DFT results

Crystal, Symmetry, Case, Theory, Remark, Result
hafnium dioxide, "Pca21, orthorhombic", Nb replacing Hf (Nb_Hf), r2SCAN, -, QTAIM charge of the Nb atom with the defect in the +1 charge state 2.89 e; QTAIM charge of the Nb atom with the defect in the 0 charge state 2.52 e; QTAIM charge of the Nb atom with the defect in the -1 charge state 2.10 e; QTAIM charge of the Nb atom with the defect in the -4 charge state 1.20 e; QTAIM charge of the Nb atom with the defect in the -5 charge state 1.04 e
ruthenium metal, "Fm-3m, cubic", "Ru-site Sc at the (111) ISF, relative to the bulk site", PBEsol on rescaled r2SCAN geometries (VASP), not checked against measurements, E_site at d = 1.1 Å from the fault center (hexagonal layer) 0.415 eV; site energy at 3.2 Å from the fault center (cubic stacking) 0.053 eV; site energy at 5.4 Å from the fault center (cubic stacking) -0.114 eV
restructured a-InGaZnO4 with OH groups after adsorption of 6.9 HF molecules per nm², -, "removal of one surface atom as H2O(g), 1.16 nm² surface cell", r2SCAN+rVV10, "not checked against measurements; a rebuilt layer, which a real surface needn't reach; an upper bound; one patch of a glass that a learned potential made", "ΔE_rem (minimum over sites found, any ligands supplied by the surface) 1.01 eV"
gas-phase DI channel e⁻ + TiHF3 → 2e⁻ + TiF3⁺ + H, -, -, ωB97M-V//ωB97X-D3(BJ), not checked against measurements, thermochemical reaction threshold ΔE(0 K) 11.78 eV
(10-14) surface of MgCl2, -, "top Mg atom (originally bonded to 5 Cl) carrying 1 CH3 (the surface has 1 Cl fewer), 1.56 nm² surface cell", r2SCAN+rVV10, -, Bader atomic charge of Mg 1.73 e; total Bader charge on the ligands -0.81 e; outward shift of the Mg atom -0.01 Å; minimum bond length of the Mg atom to the surface 2.42 Å; number of remaining Mg–surface bonds 4
4H-silicon carbide, -, "N interstitial (N_i), μi = μi(pure element) for every species", r2SCAN with HSE06 band edges, a lower state may be missing; not checked against measurements, defect formation enthalpy with the Fermi energy at midgap 3.95 eV; q minimizing the formation energy E_f(q) at EF = Eg/2 above the VBM 0.00 e
Ru cluster with 2 atoms on Rh(111), -, "most favorable adsorption geometry found, cluster unreacted with the surface", PBEsol, the same calculation in r2SCAN+rVV10 missed its lab check; its magnetic state differs between methods, "−E_form per atom of the adsorbed cluster, relative to isolated adatoms (positive = stable) 0.49 eV; detachment energy of one atom to an isolated adatom 0.98 eV; E/atom above the bulk metal 1.92 eV; per-atom atomization energy of the supported cluster, to free atoms and the bare surface 5.85 eV"
isolated Cu adatom on W(110) under 1.5% biaxial compressive strain, -, -, r2SCAN+rVV10, -, "shortest distance to an W atom at the transition state of the lowest-barrier hop 2.48 Å; elevation above the unadsorbed surface's outermost atom at the activated state of the easiest hop 2.06 Å; QTAIM (Bader) charge at the saddle point of the lowest-barrier hop -0.15 e; absolute value of the Hirshfeld-projected spin moment on the adatom, easiest-hop TS 0.00 μ_B"
reaction SiN(CH3)2* + H* → HN(CH3)2* + Si* on Si-terminated TiSi(210) (axes b < c < a), -, -, optB88-vdW//rev-vdW-DF2, "the same calculation in rev-vdW-DF2 missed its lab check; the saddle is only one stage's, and another may be higher; DFT didn't follow the whole path", activation energy relative to the separately adsorbed reactants 1.22 eV
gallium(III) arsenide, "F-43m, cubic", "substitutional Sc on the Ga sublattice at an anti-phase boundary on (110), translated along the interface relative to the ideal geometry, total charge 0", r2SCAN (VASP), -, "net atomic charge of Sc from Bader analysis, site nearest the fault plane 1.6 e; minimum Sc–As separation for the site nearest the fault plane 2.583 Å; off-center displacement of Sc at the site closest to the fault plane 0.24 Å; Bader charge on Sc in the bulk-like region far from the fault 1.6 e; distance from Sc to its nearest As neighbor in the bulk-like region far from the fault 2.591 Å; off-site shift Δr(Sc) at a site remote from the fault 0.00 Å"
supported Pt_4 cluster on hydroxylated α-Al2O3(0001) at a bridging-OH density of 15.3 nm⁻², -, no reaction with the surface, PBEsol, the same calculation in r2SCAN+rVV10 missed its lab check; the flat form isn't level, energy of the heaped or upright form less the flat-lying form -1.50 eV
AlTe monolayer of the GaSe structure type on a polar single-layer α-In2Se3 substrate, -, "1×1 on 1×1 cells, the polar layer strained to fit, the polar layer's dipole towards GaSe-type AlTe, which lies on its fourfold side", rev-vdW-DF2 with spin-orbit coupling, not checked against measurements, computed VBM–CBM gap 0.90 eV
vacant O site in amorphous In–Ga oxide (In:Ga = 1:5), -, "simulation cell of 180 atoms, sample ID 7, Fermi level at the conduction band bottom, energies vs. ½O2", HSE06 (relaxed in HSE06), a learned potential made the glass; not checked against measurements, "formation energy of the energetically most favourable site, charge +2 2.96 eV; formation energy of the energetically most favourable site, charge 0 2.87 eV"
the gas-phase reaction Mo(CH2CHCH2)4 → Mo(CH2CHCH2)2(CH2CHCH) + CH3CHCH2, -, -, rev-vdW-DF2//PBE0-D3(BJ), not checked against measurements, reaction enthalpy ΔrH at T = 298 K 144.3 kJ mol⁻¹
an isolated pair of neutral Rh and Hf atoms, -, "lowest electronic state found, head-on collision, by centre-of-mass energy", scalar-relativistic r2SCAN, not checked against measurements, distance of closest approach r0 at E = 300 eV 0.935 Å; distance of closest approach r0 at E = 1000 eV 0.713 Å; distance of closest approach r0 at E = 3000 eV 0.526 Å
"NF3 adsorbed on fluorinated rutile TiO2(110), with 5.2 terminal F and 5.2 bridging F per nm²", -, "coverage 0.87 per nm², intact", rev-vdW-DF2//r2SCAN+rVV10, "not checked against measurements; depends on the slab's thickness; the surface is metastable, as it has a lower form", adsorbate binding energy Eb (more negative = stronger binding) -0.14 eV
Zr5AlPb3, "P63/mcm, hexagonal", r2SCAN lattice parameters and atomic positions, PBEsol, -, "product of bulk resistivity and electron mean free path for current along a, with constant mean free path 42.1 ×10⁻¹⁶ Ω m²; ρ₀λ product along c (constant mean free path approximation) 11.9 ×10⁻¹⁶ Ω m²; product of bulk resistivity and electron mean free path ρ0λ (constant λ, conductivity averaged over directions) 22.8 ×10⁻¹⁶ Ω m²"
the reaction Ir(Me-amd)* → Ir(CH3NC(CH3)NCH2)* + H* on Al/Ir-terminated IrAl(110), -, "Me-amd: N,N'-dimethylacetamidinate", optB88-vdW//rev-vdW-DF2, this method puts whole depositions too far uphill, "reaction energy relative to isolated adsorbed species, without coadsorbate interactions -0.22 eV"
SiCl adsorbed on Ni(111), -, surface cell area 0.85 nm², rev-vdW-DF2, "not checked against measurements; a forced packing, past saturation; lies above a mixture of thinner and denser layers in rev-vdW-DF2", "average formation energy per adsorbate at a coverage of 11.8 nm⁻², relative to gas-phase SiH4, HCl and H2 -1.36 eV"
gaseous PF2Br⁺, -, "doublet, cation of: bromodifluorophosphine", ωB97X-D3(BJ), -, harmonic vibrational frequency of mode 1 of 6 (ascending order) 218 cm-1; harmonic vibrational frequency of mode 2 of 6 (ascending order) 268 cm-1; harmonic vibrational frequency of mode 3 of 6 (ascending order) 386 cm-1; harmonic vibrational frequency of mode 4 of 6 (ascending order) 494 cm-1; harmonic vibrational frequency of mode 5 of 6 (ascending order) 985 cm-1; harmonic vibrational frequency of mode 6 of 6 (ascending order) 1051 cm-1
WOF4 + HCl → WOClF3 + HF (gas-phase protonolysis), -, -, ωB97M-V//ωB97X-D3(BJ), -, ratio of the Eckart tunneling-corrected to the uncorrected rate constant for the highest TS at 100 °C 1.1; ratio of the Eckart tunneling-corrected to the uncorrected rate constant for the highest TS at 200 °C 1; ratio of the Eckart tunneling-corrected to the uncorrected rate constant for the highest TS at 300 °C 1; ratio of the Eckart tunneling-corrected to the uncorrected rate constant for the highest TS at 400 °C 1
amorphous In-Zn-O with In:Zn = 1:1, -, "In atom (bonded to 6 O at 2.10 to 2.47 Å), melt-quench model no. 4, without defects", r2SCAN with semicore states, "such values missed their lab check, which had only other elements; a learned potential made the glass", quadrupole coupling constant C_Q of ¹¹⁵In 192 MHz
(OH + H)/Ge(100)-(2×1) with one pair on every dimer and all pairs oriented alike along the row, -, "band of the Ge-H stretch of GeH bonded to three Ge (one mode per cell) at the reacting site after the step O-H* + Hf(NMe2)4 → O-Hf(NMe2)3* + HNMe2, cell area 1.3 nm²", PBEsol, "not checked against measurements; the product may have lower forms; rough, from few k-points", "infrared intensity per cell, sum of the two in-plane polarizations 34 km/mol"
PtBr2 + O⁻ channel of DEA to gaseous PtOBr2, -, -, CCSD(T)//ωB97X-D3(BJ), not checked against measurements; a ground state's spin is unsure, thermochemical reaction threshold ΔE(0 K) 1.13 eV
gas-phase dissociative ionization e⁻ + CH3CO → CH2=C=O + H⁺ + 2 e⁻, -, parent molecule: acetyl radical, CCSD(T)//ωB97X-D3(BJ), not checked against measurements, thermochemical reaction threshold ΔE(0 K) 15.40 eV
gas-phase reaction Li(OMe) → LiH + HCHO, -, -, PBE0-D3(BJ), -, "modulus of the imaginary harmonic frequency of the transition structure 275 cm-1; dTS(C-H), breaking bond 2.869 Å; dTS(Li-O), breaking bond 1.901 Å; length of the incipient Li-H bond at the first-order saddle point 1.642 Å"
electron attachment to an isolated WO(NH2) molecule with dissociation into neutral WO and the NH2⁻ anion, -, -, PBE0-D3(BJ)//ωB97X-D3(BJ), not checked against measurements; a ground state's spin is unsure, thermochemical reaction threshold ΔE(0 K) 3.55 eV
wurtzite gallium(III) nitride, -, "Mo replacing Ga (Mo_Ga), net spin moment: 0 μB for charge +3, 1 μB for charge +2", DD-r2SCAN + one-dimensional multiphonon theory with HSE06 coupling, "other routes probably dominate; the repulsion is overstated; such values missed their lab check badly, and real capture can be far faster", "σp (direct multiphonon, 300 K, q = +2) 1.8e-22 cm²"
SiH3SiH2 adsorbed on Si-terminated TaSi2(10-12) precovered with 6.5 I per nm², -, 1.53 nm² cell, rev-vdW-DF2, the surface itself rearranges; an adsorbed state may be short-lived; the search may have missed a lower arrangement of the layer, sum of net atomic Bader charges over the adsorbate 0.00 e; work-function difference between the surface with and without the adsorbate -0.11 eV; largest harmonic frequency of the adsorbed species 2150 cm-1
an isolated pair of neutral Mo and Lu atoms, -, "lowest electronic state found, classical scattering by the repulsive part of the potential, by centre-of-mass energy", scalar-relativistic LDA, not checked against measurements, transport cross section at 100 eV 4.63 Å²; transport cross section at 300 eV 3.11 Å²; transport cross section at 1000 eV 1.84 Å²; transport cross section at 3000 eV 1.04 Å²
reaction Mo((CH3)3CN)2(N(CH3)2)2* → Mo(CH3C(CH2)(CH3)N)((CH3)3CN)(N(CH3)2)2* + H* on Mo(110) precovered with 14.3 Zn per nm², -, surface cell area 1.75 nm², harmonic transition-state theory on optB88-vdW//rev-vdW-DF2, "the same calculation in rev-vdW-DF2 missed its lab check on clean surfaces' barriers; may be too fast, as any rise to the separated fragments isn't counted", base-10 logarithm of the forward reaction rate constant in s⁻¹ at 200 °C -5.9; base-10 logarithm of the forward reaction rate constant in s⁻¹ at 300 °C -2.7; base-10 logarithm of the forward reaction rate constant in s⁻¹ at 400 °C -0.4; log10 of the reaction probability per gas-surface collision at 300 °C -13.1
2H-aluminum nitride, -, "antisite N on the Al sublattice (N_Al), net spin moment: 1 μB for charge +1, 0 μB for charge 0", r2SCAN, "the carrier changes its orbital on the way; one vibration describes it poorly; from an extrapolated curve; such barriers missed their lab check, and real ones can be far lower", classical barrier for hole capture at charge state 0 (configuration-coordinate diagram) 0.00 eV